Calculated properties

formula	case	method	remark	initial-state Zn 1s binding-energy shift (relative to its element's mean in the defect-free film) [eV]	initial-state Zn 1s binding-energy shift (relative to the same atom without the defect) [eV]
amorphous InGaZnO4 of low density (5.24 g/cm³)	Zn atom (bonded to 4 O; 3.74 Å from the defect) at an O vacancy (charge 0; the missing O was bonded to 1 In, 2 Ga and 1 Zn; nearest metals Zn at 1.7 Å, Ga at 1.8 Å, Ga at 1.9 Å, In at 2.5 Å and Zn at 3.7 Å)	r2SCAN meta-GGA	not checked against measurements; a learned potential made the glass; with the core hole its sign may differ	0.06	0.45